First-principles data

OFR2 predicts that gold-site silver in L10 AuCu (25% Ag substitution) has a density of states within about 0.4 eV of the Fermi level of 0.304 states/eV per atom.
DFT (PBEsol) gives Pd3 Rh1 Te6 (R3) a density of states within about 0.4 eV of the Fermi level of 0.546 states/eV per atom.
MS0 predicts that C1 S4 Se3 Y8 (R$\bar{3}$m) has a density of states within about 0.4 eV of the Fermi level of 0.329 states/eV per atom.
DFT-LDA gives a neutral silicon antisite on the germanium site (next to 2 C) in ordered Ge$_{1.5}$Si$_{2.5}$C$_3$ (Cm) (42 atoms per supercell) a density of states within about 0.4 eV of the Fermi level of 0.117 states/eV per atom.
r2SCAN meta-GGA predicts that Hf3 N4 Sr1 (P6$_3$/mmc) has a density of states within about 0.4 eV of the Fermi level of 0.240 states/eV per atom.
DFT (PBEsol) predicts that a neutral Fe vacancy in FeNi5 (Amm2) (36-atom cell) has a density of states within about 0.4 eV of the Fermi level of 1.232 states/eV per atom, a spin polarisation near the Fermi level of -59.20 %, a net spin moment of the cell of 32.2 μB and a largest spin moment on one atom of 2.821 μB.
vdW-DF2 gives Au2 Pd1 Sn1 (I$\bar{4}$m2) a density of states within about 0.4 eV of the Fermi level of 0.447 states/eV per atom.
DFT-LDA gives Cu1 Ni1 Sn2 (Pmma) a density of states within about 0.4 eV of the Fermi level of 0.488 states/eV per atom.
HSE06 hybrid DFT gives ordered W$_{0.75}$Mo$_{0.25}$Mn$_2$ (P3m1) a density of states within about 0.4 eV of the Fermi level of 0.853 states/eV per atom.
HSE03 predicts that B substituting for C in Cr23C6 (Fm-3m) (1 in 6) has a density of states within about 0.4 eV of the Fermi level of 0.573 states/eV per atom.
r2SCAN+SOC predicts that a neutral antimony antisite on the copper site (site 1 of 11) in Cu11 Sb3 (Pm) (28 atoms per supercell) has a density of states within about 0.4 eV of the Fermi level of 0.225 states/eV per atom.
HSE06 hybrid DFT predicts that Bi substituting for P in MnP-type WP (Pnma) (1 in 16) has a density of states within about 0.4 eV of the Fermi level of 0.348 states/eV per atom.
DFT (PBEsol) predicts that ordered Hf$_{0.5}$Ti$_{0.5}$As$_{0.5}$P$_{0.5}$ (P$\bar{6}$m2) has a density of states within about 0.4 eV of the Fermi level of 0.327 states/eV per atom.
HSE06 hybrid DFT gives aluminum-site gallium in MoSi2-type Cr$_2$Al (1 out of 9) (remark: doubtful: the average over energy may be far from the value at the Fermi level itself, and can even change the other way) a density of states within about 0.4 eV of the Fermi level of 0.466 states/eV per atom.
DFT (PBEsol) gives Ag8 In3 Sr3 (C2/m) a density of states within about 0.4 eV of the Fermi level of 0.448 states/eV per atom.
r2SCAN meta-GGA gives sulfur-site carbon (3-fold site) in Al5 S8 (F$\bar{4}$3m) (1 out of 32) a density of states within about 0.4 eV of the Fermi level of 0.000 states/eV per atom.
r2SCAN meta-GGA gives a neutral palladium antisite on the zinc site (next to 4 Pd and 4 Zn) in Pd1 Ti1 Zn2 (F$\bar{4}$3m) (32 atoms per supercell) a density of states within about 0.4 eV of the Fermi level of 0.534 states/eV per atom.
r2SCAN meta-GGA gives copper-site gold in Ag7 Cu1 (Fm$\bar{3}$m) (1 out of 4) a density of states within about 0.4 eV of the Fermi level of 0.258 states/eV per atom.
r2SCAN+SOC gives a neutral gold monovacancy in Au2 Ba3 P4 Zn2 (P$\bar{3}$m1) (33 atoms per supercell) a density of states within about 0.4 eV of the Fermi level of 0.095 states/eV per atom.
DFT (PBEsol) gives Cr1 N1 Ta1 (P31m) a density of states within about 0.4 eV of the Fermi level of 0.693 states/eV per atom.
r2SCAN meta-GGA gives copper-site palladium (site 4 of 4) in Al1 Cu11 (P$\bar{6}$2m) (1 out of 33) (remark: doubtful) a density of states within about 0.4 eV of the Fermi level of 0.285 states/eV per atom.
DFT (PBEsol) gives a neutral magnesium antisite on the selenium site in Mg1 Se2 (R$\bar{3}$m) (24 atoms per supercell) a density of states within about 0.4 eV of the Fermi level of 0.170 states/eV per atom.
r2SCAN meta-GGA predicts that In1 O4 W1 (Pmmm) has a density of states within about 0.4 eV of the Fermi level of 0.280 states/eV per atom.
DFT (PBEsol) predicts that Au12 Cu3 Zn1 (P4/mmm) has a density of states within about 0.4 eV of the Fermi level of 0.291 states/eV per atom.
SG4 predicts that Al3 Sc2 Zn1 (P6$_3$/mmc) has a density of states within about 0.4 eV of the Fermi level of 0.691 states/eV per atom.
DFT-LDA gives a neutral tin monovacancy in S4 Sn1 V1 (Imma) (36 atoms per supercell) a density of states within about 0.4 eV of the Fermi level of 0.511 states/eV per atom, a spin polarisation near the Fermi level of 18.37 %, a net spin moment of the cell of 1.312 μB and a largest spin moment on one atom of 0.710 μB.
DFT (PBEsol) gives a neutral aluminum monovacancy in Al1 Mo1 Pd6 (P4/mmm) (32 atoms per supercell) a density of states within about 0.4 eV of the Fermi level of 0.660 states/eV per atom, a net spin moment of the cell of 0.000 μB and a largest spin moment on one atom of 0.000 μB.
HSE06 hybrid DFT gives a neutral tin monovacancy in C1 Ca1 La2 Sn1 (P4/mmm) (30 atoms per supercell) a density of states within about 0.4 eV of the Fermi level of 0.267 states/eV per atom.
rVV10 gives Cl substituting for Se (site 2 of 4) in 6R-TaSe2 (R3m) (1 in 16) a density of states within about 0.4 eV of the Fermi level of 0.485 states/eV per atom.
HSE06 hybrid DFT predicts that Co1 Ni2 W1 (Ama2) (remark: doubtful: the cells may be in different spin or electronic states, so their differences needn't come from the stated change) has a density of states within about 0.4 eV of the Fermi level of 0.460 states/eV per atom.
HSE06 hybrid DFT predicts that Pd1 Rh2 Sc4 Zn1 (R$\bar{3}$m) has a density of states within about 0.4 eV of the Fermi level of 0.449 states/eV per atom.
MS0 gives ZrNbFe2AsP (Pmn21) a density of states within about 0.4 eV of the Fermi level of 0.611 states/eV per atom.